compound & space group & system & method & remark & isotropic ²⁹Si hyperfine coupling a [MHz] & axial ²⁹Si hyperfine coupling b (A∥ = a + 2b) [MHz] \\
\hline
zinc-blende SiGe & F-43m & Ni on Si's site, an ordered alloy, charge -1, spin 1/2, about Cs symmetry, nucleus: Si with 4 Ge at 2.39 to 2.41 Å, 3.94 Å from the atom with the most spin, mean of 2 alike & PBEsol on HSE06 geometries & not the lowest state that a search found; not HSE06's ground state; the isotropic part lacks core polarization & -28.5 & -3.83 \\
4H-SiC & P6$_{3}$mc & Ir atom occupying a Si lattice site, 4H polytype, charge -2, spin 3/2, on the hexagonal site of Si, about C3v symmetry, nucleus: Si with 4 C at 1.83 to 1.90 Å, 3.07 Å from the atom with the most spin, mean of 6 alike & HSE06 & the isotropic part lacks core polarization & -5.15 & -0.21 \\
Si & - & Bi-vacancy complex, charge +1, spin 1, about Cs symmetry, nucleus: Si with 3 Si at 2.34 to 2.37 Å and 1 Bi at 2.77 Å, 4.52 Å from the atom with the most spin & r2SCAN on HSE06 geometries & the ground state is unsure; rough, as it's sensitive to the k-mesh; the isotropic part lacks core polarization & -5.53 & -1.82 \\
sinoite (Si$_{2}$N$_{2}$O) & - & N antisite on the O site paired with a B atom occupying a Si lattice site, charge +1, spin 1/2, about C1 symmetry, nucleus: Si with 4 N at 1.66 to 1.77 Å, 1.75 Å from the atom with the most spin & r2SCAN on HSE06 geometries & the isotropic part lacks core polarization & 32.4 & 2.19 \\
zircon-type HfSiO$_{4}$ & - & Ti atom occupying a Hf lattice site paired with a B atom occupying a Si lattice site, charge 0, spin 1/2, about Cs symmetry, nucleus: Si with 4 O at 1.62 to 1.64 Å, 3.14 Å from the atom with the most spin & PBEsol on HSE06 geometries & a lower, rearranged state exists; the isotropic part lacks core polarization & 3.19 & -0.33 \\
β-Si$_{3}$N$_{4}$ & - & Hf atom occupying a Si lattice site paired with a Ge atom occupying a Si lattice site, charge -1, spin 1/2, about C1 symmetry, nucleus: Si with 4 N at 1.65 to 1.74 Å, 3.09 Å from the atom with the most spin & DD-PBE0 on HSE06 geometries & this charge is never the stable one; the isotropic part lacks core polarization & -56.3 & -2.96 \\
α-quartz SiO$_{2}$ & - & Zr atom occupying a Si lattice site paired with a S atom occupying an O lattice site, charge +3, spin 1/2, about C1 symmetry, nucleus: Si with 3 O at 1.59 Å and 1 S at 2.34 Å, 2.34 Å from the atom with the most spin & HSE06 & the isotropic part lacks core polarization & 19.9 & 0.70 \\
GaAs & - & Si atom occupying an As lattice site paired with a Si atom occupying an As lattice site, charge -1, spin 1/2, about C2v symmetry, nucleus: Si with 4 Ga at 2.38 to 2.44 Å, part of the defect and with the most spin, mean of 2 alike & r2SCAN on HSE06 geometries & probably depends on the cell's size; the isotropic part lacks core polarization & -19.7 & -17.2 \\
tetragonal ZrSiO$_{4}$ & I4$_{1}$/amd & Y atom occupying a Zr lattice site, charge 0, spin 1/2, about C1 symmetry, nucleus: Si with 4 O at 1.60 to 1.66 Å, 1.66 Å from the atom with the most spin & r2SCAN on HSE06 geometries & the defect's images may have set the spin's place; the isotropic part lacks core polarization & 22.4 & -0.61 \\